{"compound": "a CuInP2S6-type monolayer of CuInP2S6", "system": "at -2% biaxial strain, uniform polarization reversal at fixed lattice", "method": "r²SCAN", "remark": "not checked against measurements", "switching barrier [meV per 10-atom cell]": 236.90}
{"compound": "CuInP2S6-type monolayer of CuInP2Se6", "system": "uniform polarization reversal at fixed lattice", "method": "PBEsol in Quantum ESPRESSO on VASP's geometries", "remark": "not checked against measurements", "switching barrier [meV per 10-atom cell]": 56.94}